Computed values

amorphous Al₂O₃ with 7.2×10¹⁴ F atoms/cm², reaction AlI2* + F* → Al vacancy + AlFI2(g) at a top Al atom (originally bonded to 2 O and 2 F), in-plane supercell area: 1.11 nm2 by HSE06-D3(BJ)//r²SCAN+rVV10 (remark: not checked against measurements; a state may be metastable; one patch of a glass that a learned potential made; the surface is metastable, as it has a lower form) → etch product desorption energy 3.27 eV
(100) facet of LiF, reaction Li(hfac)* → Li vacancy + Li(hfac)(g) at a top Li atom (originally bonded to 5 F), in-plane supercell area: 1.18 nm2 by r²SCAN+rVV10 (remark: not checked against measurements) → etch product desorption energy 2.43 eV
amorphous AlOF, reaction Al(NMe2)* + 2 F* → Al vacancy + AlF2(NMe2)(g) at a top Al atom (originally bonded to 4 F and 2 O), in a rebuilt form of the surface, 1.39 nm² cell by RPBE//r²SCAN+rVV10 (remark: not checked against measurements; one site of one small amorphous model) → etch product desorption energy 2.60 eV
(101̄4) facet of MgCl₂, reaction MgH2* → Mg vacancy + MgH2(g) at a top Mg atom (originally bonded to 5 Cl), in-plane supercell area: 1.56 nm2 by r²SCAN+rVV10 (remark: not checked against measurements) → etch product desorption energy 2.72 eV
beta-ZrF₄ (100), reaction Zr(CO)2* + 4 F* → Zr vacancy + ZrF4(CO)2(g) at a top Zr atom (originally bonded to 6 F), in-plane supercell area: 1.54 nm2 by rev-vdW-DF2//r²SCAN+rVV10 (remark: not checked against measurements) → etch product desorption energy 2.68 eV
(011̄2) facet of InF₃, reaction InI* + 2 F* → In vacancy + InF2I(g) at a top In atom (originally bonded to 6 F), in-plane supercell area: 1.17 nm2 by HSE06-D3(BJ)//r²SCAN+rVV10 (remark: not checked against measurements) → etch product desorption energy 4.52 eV
fluorinated anatase TiO₂(101) surface bearing 10.3 F per nm², reaction Ti(hfac)3* + F* → Ti vacancy + TiF(hfac)3(g) at a top Ti atom (originally bonded to 4 O and 2 F), in-plane supercell area: 1.16 nm2 by ωB97M-V//r²SCAN+rVV10 (remark: not checked against measurements; a state may be metastable; crowded by its periodic images; the last uptake includes an O atom's return to its site) → etch product desorption energy 2.57 eV
α-AlF₃(112̄0) surface, reaction AlCl3* → Al vacancy + AlCl3(g) at a top Al atom (originally bonded to 5 F), in-plane supercell area: 1.39 nm2 by r²SCAN+rVV10 (remark: not checked against measurements; a state may be metastable) → etch product desorption energy 2.86 eV
(101̄4) facet of NiCl₂, reaction Ni(hfac)2* → Ni vacancy + Ni(hfac)2(g) at a top Ni atom (originally bonded to 5 Cl), in-plane supercell area: 1.44 nm2 by rev-vdW-DF2//r²SCAN+rVV10 (remark: not checked against measurements; a structure isn't fully relaxed; another spin state is close in energy; crowded by its periodic images) → etch product desorption energy 0.84 eV
(110) facet of CuCl, reaction Cu(CH3COO)* → Cu vacancy + Cu(CH3COO)(g) at a top Cu atom (originally bonded to 3 Cl), in-plane supercell area: 1.60 nm2 by HSE06-D3(BJ)//r²SCAN+rVV10 (remark: not checked against measurements; the whole slab distorted, so it may not be the real surface) → etch product desorption energy 3.30 eV
amorphous-state HfF₄, reaction Hf(HCOO)4* → Hf vacancy + Hf(HCOO)4(g) at a top Hf atom (originally bonded to 6 F), in-plane supercell area: 1.39 nm2 by rev-vdW-DF2//r²SCAN+rVV10 (remark: not checked against measurements; one site of one small amorphous model) → etch product desorption energy 3.30 eV
m-HfO₂(1̄11) chlorinated to 9.2 Cl per nm², reaction Hf(C2H5)4* → Hf vacancy + Hf(C2H5)4(g) at a top Hf atom (originally bonded to 4 O and 3 Cl), in-plane supercell area: 1.31 nm2 by rev-vdW-DF2//r²SCAN+rVV10 (remark: not checked against measurements; includes the strain of a crowded layer; may include a rearrangement of the surface) → etch product desorption energy 1.03 eV
(0001) facet of LaF₃, reaction La(dmae)* + 2 F* → La vacancy + LaF2(dmae)(g) (dmae = 2-dimethylaminoethoxide) at a top La atom (originally bonded to 9 F), in-plane supercell area: 1.33 nm2 by RPBE//r²SCAN+rVV10 (remark: not checked against measurements) → etch product desorption energy 2.63 eV
(001) facet of SnF₄, reaction Sn(SCH3)3* + F* → Sn vacancy + SnF(SCH3)3(g) at a top Sn atom (originally bonded to 6 F), in-plane supercell area: 1.65 nm2 by HSE06-D3(BJ)//r²SCAN+rVV10 (remark: not checked against measurements; a state may be metastable) → etch product desorption energy 3.55 eV
fluorinated wurtzite ZnO (101̄0) surface with an F coverage of 11.9 nm⁻², reaction ZnCl2* → Zn vacancy + ZnCl2(g) at a top Zn atom (originally bonded to 4 F and 1 O), in-plane supercell area: 1.34 nm2 by HSE06-D3(BJ)//r²SCAN+rVV10 (remark: not checked against measurements; a state may be metastable; the surface is metastable, as it has a lower form) → etch product desorption energy 2.39 eV
(111) facet of SrF₂, reaction Sr(acac)2* → Sr vacancy + Sr(acac)2(g) at a top Sr atom (originally bonded to 7 F), in-plane supercell area: 1.29 nm2 by rev-vdW-DF2//r²SCAN+rVV10 (remark: not checked against measurements; crowded by its periodic images) → etch product desorption energy 4.48 eV